First-principles data

BaAs3 (space group C2/m), (100) surface, ending in As over 2 As / r²SCAN+rVV10 / E_surf: 0.62 J/m2